Simulation summary

Compound & Space group & Theory & Result \\
\hline
TaAg6Pt2 & Immm & PBEsol & Ag–neighbour distance averaged over the 12 closest atoms 2.854 angstrom \\
Ag$_{2}$NiPd$_{3}$V$_{6}$ & C2/m, monoclinic & r2SCAN & Ag–neighbour distance averaged over the 12 closest atoms 2.737 angstrom; Ni–neighbour distance averaged over the 12 closest atoms 2.644 angstrom \\
Ag$_{2}$AlGaPt$_{2}$ & Pm, monoclinic & r2SCAN & Ag–neighbour distance averaged over the 12 closest atoms 2.878 angstrom; Pt–neighbour distance averaged over the 12 closest atoms 2.816 angstrom \\
Ag$_{2}$Ir$_{4}$Rh & Cmcm, orthorhombic & r2SCAN & Ag–neighbour distance averaged over the 12 closest atoms 2.821 angstrom \\
Ag$_{5}$Pt & C2/m, monoclinic & r2SCAN & Ag–neighbour distance averaged over the 12 closest atoms 2.881 angstrom \\
Ag$_{2}$Cu$_{3}$IrNi$_{6}$ & Immm, orthorhombic & PBEsol & Ag–neighbour distance averaged over the 12 closest atoms 2.600 angstrom \\
AgAu$_{3}$Zn$_{8}$Zr$_{4}$ & Imm2, orthorhombic & r2SCAN & Ag–neighbour distance averaged over the 12 closest atoms 2.885 angstrom \\